1. amorphous In-Ga-Zn oxide (In:Ga:Zn = 5:1:6), Zn atom (bonded to 4 O at 1.91 to 1.99 Å) (the lower in coupling of 2 such), defect-free, quenched sample 2: r2SCAN meta-GGA (remark: such values missed their lab check; a learned potential made the glass) ⁶⁷Zn NQCC (C_Q) -14.6 MHz, quadrupolar asymmetry 0.68
2. free-standing Hf$_{0.5}$Zr$_{0.5}$O$_2$ slab (parent phase: polar orthorhombic Pca21, orientation: (010), cation layers: 6), polar along c, Hf and Zr ordered in alternate layers, after adsorption of 1 HCl on each face of the 27 Å² cell: one-shot HSE06 on r²SCAN+rVV10 orbitals and geometries (remark: not checked against measurements; sensitive to the arrangement of H) ionisation potential shift relative to the clean slab (measured from the bulk valence band maximum, averaged over the two faces) 0.54 eV
3. InGaZnO$_4$ (amorphous, quench rate = 3 K/ps), In atom (bonded to 6 O; 3.89 Å from the defect) at interstitial H (charge -1; as H on metal; nearest metals Zn at 1.5 Å, Ga at 2.5 Å, Ga at 2.7 Å, In at 2.9 Å and Ga at 3.0 Å): HSE06 on r²SCAN geometries (remark: such values missed their lab check, which had only other elements; a learned potential made the glass; usually not the lowest form at this charge; includes a lasting rearrangement of the glass) ¹¹⁵In quadrupolar coupling constant C_Q 218 MHz
4. (101) surface of α-cristobalite SiO$_2$ with 4.9 Q³ silanols/nm², band of the umbrella of CH3 bonded to N (2 modes per cell) at the reacting site after the step O-H* + Mo(NtBu)2(NMe2)2 → O-Mo(NtBu)2(NMe2)* + HNMe2, simulation cell of 1.6 nm²: r²SCAN+rVV10 (remark: such values missed their lab check in r2SCAN+rVV10; the product may have lower forms) ω$_{harm}$ (intensity-weighted mean) 1441 cm⁻¹, harmonic wavenumber after deuteration (H → D) 1100 cm⁻¹
5. O at the asymmetric 33.6° grain boundary (-2 -13 5)/(-3 -3 2) (Σ33) in bcc Mo, most stable arrangement found, 1.43 solute atoms per nm²: DFT (PBEsol) (remark: not checked against measurements) Ē_seg per solute atom from the most stable bulk Mo site, negative if bound -2.61 eV
6. amorphous In-Ga-Zn-O (In:Ga:Zn = 2:1:2), O atom (bonded to 2 In and 1 Zn at 1.97 to 2.13 Å), non-defective cell, melt-quench realization 3: HSE06 on r²SCAN geometries (remark: such values missed their lab check; a learned potential made the glass) ¹⁷O quadrupolar coupling constant C_Q 4.19 MHz
7. CuBe$_2$ (Fd$\bar{3}$m), (111) surface orientation, [10$\bar{1}$] transport direction, no grain boundaries, purely diffuse surface scattering: r²SCAN + a Boltzmann size-effect model (remark: not checked against measurements; its bulk resistivity comes from a calculation that missed its lab check) ρ$_{film}$ (5 nm, 295 K) 13.8 uOhm cm, ρ$_{film}$ (10 nm, 295 K) 9.78 uOhm cm, ρ$_{film}$ (20 nm, 295 K) 7.43 uOhm cm
8. the reaction Ru(C6H6)(chd)(g) + 12 O2(g) → Ru(s) + 12 CO2(g) + 7 H2(g), chd: 1,3-cyclohexadiene: ωB97M(2) with measured sublimation enthalpies (remark: the same calculation in ωB97M-V missed its lab check) ΔH$_{rxn}$(298 K) -50.28 eV
9. Si(001)-2x1:H containing one Ge atom in the subsurface position right below the reaction site, reaction H* + H* → H2(g) (recombinative desorption) at neighbouring atoms of two dimers in one row (Si-H and Si-H), surface supercell of 2.36 nm²: transition-state theory on r²SCAN+rVV10 (remark: this method missed its lab check on barriers) base-10 logarithm of the barrier-crossing rate constant in s⁻¹ at 400 °C -3.0, base-10 logarithm of the barrier-crossing rate constant in s⁻¹ at 600 °C 1.0, base-10 logarithm of the barrier-crossing rate constant in s⁻¹ at 800 °C 3.5, base-10 logarithm of the barrier-crossing rate constant in s⁻¹ at 1000 °C 5.2
10. hydroxylated monoclinic HfO2(-111), with 2.3 terminal OH and 2.3 bridging OH per nm², band of the skeletal bend at Hf bonded to seven O (mixed with the Hf-O stretch of O bonded to C and Hf; antisymmetric Hf-O stretch of O bonded to C and two Hf; one mode per cell) at the reacting site after the step O-H* + Hf(OMe)4 → O-Hf(OMe)3* + MeOH, 1.3 nm² cell: r²SCAN+rVV10 (remark: the product may have lower forms; less sure, as it couples to atoms that were held) contrib. of named motion to band 28 %
11. clean copper (111) surface, HfCl4 adsorbed on a full inhibitor layer of 1-hexyne (bound by BuCCH → C6H9* + ½ H2; 6.1 per nm²), supercell area of 1.48 nm²: transition-state theory on optB88-vdW//r²SCAN+rVV10 (remark: not checked against measurements; with estimated vibrations) log10 of the rate coefficient for molecular desorption in s⁻¹ at 150 °C 12.7
12. ScRe$_2$ (P6$_3$/mmc), relaxed using the r2SCAN functional: HSE06 hybrid DFT areal ballistic conductance for transport normal to the (0001) plane 0.618 ×10¹⁵ S/m², areal ballistic conductance for transport normal to the (10$\bar{1}$0) plane 0.492 ×10¹⁵ S/m², areal ballistic conductance for transport normal to the (11$\bar{2}$0) plane 0.500 ×10¹⁵ S/m², areal ballistic conductance for transport normal to the (10$\bar{1}$1) plane 0.551 ×10¹⁵ S/m²
13. sphalerite-type Al$_{0.67}$Sc$_{0.33}$N with Zn and Ti occupying 4.17% and 4.17% of the cation sublattice, respectively, fully relaxed, single Al$_{28}$Sc$_{16}$Ti$_2$Zn$_2$N$_{48}$ SQS: DFT (PBEsol) (remark: not checked against measurements) total energy relative to the wurtzite structure 104.0 meV per formula unit
14. the gas-phase reaction InMe3(py) → InMe3 + pyridine, py: pyridine: ωB97M(2)//PBE0-D3(BJ) (remark: this method missed its lab check) BDE at 298 K 74.4 kJ/mol
15. sapphire (Al$_2$O$_3$), H-F pair (H$_{\mathrm{i}}$–F$_{\mathrm{O}}$), lowest formation energy configuration for each q: r2SCAN meta-GGA (remark: not checked against measurements) (0/2−) transition level above the valence band 6.96 eV, pressure coefficient of ε(0/-2) − E$_V$ 29 meV/GPa, pressure coefficient of the energy separation from the (0/-2) level up to the CBM 21 meV/GPa
16. Au adatom on a free-standing 1H-WSe$_2$ monolayer with a nearest-neighbour Se divacancy in the top layer: r²SCAN+rVV10 (remark: this method missed its lab check) maximum binding energy over all sites, relative to the free atom (positive = bound) 3.35 eV, penetration transition-state energy vs. free atom 1.23 eV, adsorption energy at the most stable site relative to bulk Au, negative if more stable than the bulk 0.46 eV, transition-state energy for passing through the sheet, relative to bulk Au 5.04 eV, energy at the most stable site relative to an adatom on the pristine sheet -2.41 eV, energy difference between the penetration transition state and an adatom on the pristine sheet, positive if the transition state is higher 2.18 eV
17. gas-phase reaction Ru(C2H5)Cp(CO) + Si(NH2)4 → RuH(NHSi(NH2)3)(C2H5)Cp(CO), second reactant: a molecular model of an amino group; surface modeled: silicon nitride: ωB97X-D3(BJ) Hirshfeld stockholder charge of the first reactant's ruthenium atom 0.29 e, length of the reacting H–N bond in the second reactant 1.01 Å, Mayer bond order of the reacting H-N bond in the second reactant 0.95
18. zinc blende InP (F$\bar{4}$3m), Cu at an interstitial site (Cu$_{\mathrm{i}}$), charge state +1, free-carrier scattering neglected, defect concentration 1 × 10²⁰ cm⁻³, T = 300 K, RTA: PBEsol (partly with r²SCAN force constants) + T-matrix and Boltzmann transport (remark: the same calculation in r2SCAN missed its lab check on dopants that give free carriers; the defect's scattering is probably a little low; rough, as an atom is too loosely held to be harmonic) vibrational frequency below which modes carry 50% of the phonon heat flux 1.2 THz, MFP below which phonons contribute 50% of the lattice thermal conductivity 260 nm
19. gas-phase dissociative ionization e⁻ + SnHEt3 → SnHEt2 + C2H5⁺ + 2 e⁻: B2GP-PLYP-D3(BJ)//ωB97X-D3(BJ) (remark: not checked against measurements) thermochemical threshold at 0 K 10.81 eV
20. H-covered Si(001)-2×1, band of the Si-H stretch of SiH bonded to three Si (2 modes per cell) at the reacting site after the step H* + H* → H2(g) (with one atom from each of two neighbouring top atoms that aren't dimerised (SiH-H and SiH-H); each site atom also has an outer H), 2.4 nm² cell: r²SCAN+rVV10 (remark: the product may have lower forms) ω$_{harm}$ (lowest mode of the band) 2150 cm⁻¹, upper end of the band's harmonic frequency range 2156 cm⁻¹, ν̃_harm (E ⊥ surface) 2156 cm⁻¹, harmonic frequency for in-plane polarization 2150 cm⁻¹
21. clean tungsten (110) surface, reaction [C5H14NSi]* + Ta(NMe2)5 → NMe2* + [C5H14NSi]Ta(NMe2)4* (Ta(NMe2)5 = pentakis(dimethylamido)tantalum) at a full inhibitor layer of (dimethylamino)trimethylsilane (bound by SiMe3(NMe2) → SiC5H14N* + ½ H2; 2.0 per nm²), 10 Pa gas pressure, 1.48 nm² cell: transition-state theory on r²SCAN+rVV10 (remark: not checked against measurements; from a constrained structure, not a true saddle; with estimated vibrations) log10 of the forward prefactor in s⁻¹ at 250 °C, with the adsorbed state as the initial state 9.6, decadic logarithm of the rate coefficient in s⁻¹ for reaction out of the adsorbed state at 250 °C -33.1
22. Y$_3$Pd$_2$Si$_3$ (Cmcm), r2SCAN-optimized geometry with lattice parameters a < b < c: LAK areal ballistic conductance for transport normal to the (111) plane 0.260 ×10¹⁵ S/m²
23. amorphous indium gallium oxide with an atomic In:Ga ratio of 3:1, O atom (neighbours Ga at 1.94 Å (which has 6 O), In at 2.06 Å (6 O), In at 2.12 Å (6 O)), quenched structure 4, no defects, broadening of 1 eV, energy axis shifted so the ZnO peak matches experiment: r²SCAN with a full core hole (remark: not checked against measurements; a learned potential made the glass) O K-edge absorption cross section at the 1st of 5 peaks 0.85 Mb, σ$_{peak}$ (O K-edge, 2nd of 5 peaks) 0.72 Mb, oxygen K-edge X-ray absorption cross section at peak 3 of 5 0.78 Mb, cross section at the 4th of 5 maxima in the O K-edge XANES 0.66 Mb, cross section at the 5th of 5 maxima in the O K-edge XANES 0.45 Mb
24. polar Pca2₁ phase of HfO$_2$ with 12.5 cat.% La and compensating vacancies on 3.12% of O sites, single-domain (001) epitaxial film at 0% in-plane biaxial strain, single Hf$_{28}$La$_4$O$_{62}$ SQS, 1 ∥ long axis, 3 ∥ polarization defined relative to the fluorite phase: DFT-LDA (remark: not checked against measurements) out-of-plane d$_{33}$,f of a substrate-clamped film -1.88 pm/V